compound  case  method  remark  result
a-InGaZnO4 model prepared by cooling at 270 K/ps  Zn atom (neighbours O at 1.88, 1.88 and 2.00 Å; nearest metal Ga at 3.11 Å; 2.64 Å from the defect) at interstitial H (charge +1; as a hydroxyl; nearest metals Zn at 2.6 Å, In at 2.6 Å, In at 2.7 Å, Ga at 3.4 Å and Ga at 3.4 Å)  HSE06 ΔSCF on r²SCAN geometries  not checked against measurements; a learned potential made the glass; without the cell's charged background, about 0.2 eV higher per unit of positive charge  Zn 2p core-level shift (CLS) from the mean Zn binding energy in the pristine film 0.54 eV
the reaction CH3CH(C)NCHCNC(CH2)CH2* → CH3CH(C)NCHCNC(CH)CH2* + H* on Ni(111)  -  rev-vdW-DF2  not checked against measurements  ΔE_rxn (species adsorbed separately) 0.52 eV
Ti(CH2)(CH3) bound to the Si-terminated (210) face of TiSi (unit cell with b < c < a)  -  r²SCAN+rVV10//rev-vdW-DF2  the same calculation in rev-vdW-DF2 missed its lab check  formation energy relative to Ti(s), CH4(g) and H2(g) 1.06 eV
hydroxylated monoclinic ZrO2(-111), with 4.5 bridging OH per nm²  reaction [C2H5O]* + MoO2Cl2 → Cl* + [C2H5O]MoO2Cl at a full inhibitor layer of ethanol (bound by EtOH + OH* → C2H5O* + H2O; 4.5 per nm²), less one molecule per cell,, 1.33 nm² cell, gas at 10 Pa  transition-state theory on rev-vdW-DF2//r²SCAN+rVV10  not checked against measurements; no saddle was found; the products lie above the transition state; with estimated vibrations  log10(net TOF / s⁻¹) at 250 °C, without competing reactions 4.2; log10(net TOF / s⁻¹) at 400 °C, without competing reactions 4.2; log10(net TOF / s⁻¹) at 550 °C, without competing reactions 4.1
fluorine interstitial (F_i) in amorphous In-Ga oxide with In:Ga = 1:1  fluoride site at q = -1, bond lengths F–Ga 1.82 Å and F–In 2.42 Å, E_F at the CBM, referenced to ½F2  HSE06 (relaxed in HSE06)  a learned potential made the glass; not checked against measurements; one site in one model; includes a lasting rearrangement of the glass  E_form, charge state -1 -3.05 eV
Ir(111)-(2×2)-O (θ = 1/4, fcc sites)  C atom (in C6H14NSi; bonded to 3 H and C; one of 4 alike) of reacted SiH3(NiPr2) (split into C6H14NSi (on Ir and O), 2 × H (on Ir) and OH (with O from the slab, with no bond to the surface)), at a coverage of 0.98/nm²  PBEsol ΔSCF on r²SCAN+rVV10 geometries  its lab check passed, but had no case like this; other products may be lower  C 1s XPS peak position on a Fermi-referenced binding-energy scale calibrated with one measured line 283.74 eV
amorphous MoO3 with 4.1 OH/nm² (model of the native oxide on Mo)  inhibitor layer of 3-hexyne (bound by hexyne + H* → C6H11*), in-plane cell area 1.46 nm²  r²SCAN+rVV10  this method missed its lab check on layers' densities and losses; one patch of a glass that a learned potential made  θ_sat, until sites run out or further molecules gain over 0.6 eV less than the first 2.7 molecules per nm²
AlF3* → AlF2* + F* on the Al-terminated Al3Ta(110) surface  -  harmonic transition-state theory on r²SCAN+rVV10//rev-vdW-DF2  the same calculation in rev-vdW-DF2 missed its lab check on barriers  log10(k_f/s⁻¹) at 200 °C 3.9; log10(k_f/s⁻¹) at 300 °C 5.7; log10(k_f/s⁻¹) at 400 °C 6.8; log10 k_b (s⁻¹ per site, unit coverages) at 300 °C 13.1; log10 of the reaction probability per gas-surface collision at 300 °C 0.0